formula & symmetry & theory & lowest optical vibration at Γ [cm⁻¹] \\
\hline
Gd2MoO6 & C2/c & r2SCAN & 74 \\